First-principles data

| compound | symmetry | theory | EFG tensor eigenvalue Vzz for Sr [×10²¹ V/m²] | strontium electric field gradient (EFG) asymmetry parameter | absolute value of the nuclear quadrupole coupling constant of strontium [MHz] | highest zero-field quadrupole resonance frequency of the Sr nuclei [MHz] | EFG tensor eigenvalue Vzz for Sn [×10²¹ V/m²] | tin electric field gradient (EFG) asymmetry parameter |
|---|---|---|---|---|---|---|---|---|
| orthorhombic Sr2Pd5Sn4 | Fmmm, No. 69 | DFT-r2SCAN | 3.70 | 0.35 | 27.3 | 4.50 | -15.7 | 0.63 |